1. As7Ga6In (R3m): PET-OMAD-S (machine-learned potential) (remark: without LO-TO splitting) maximum zone-center phonon frequency (no LO-TO splitting) 265 1/cm
2. BeZn4SSe4 (R3m): DFT-PBEsol (remark: without LO-TO splitting) maximum zone-center phonon frequency (no LO-TO splitting) 526 1/cm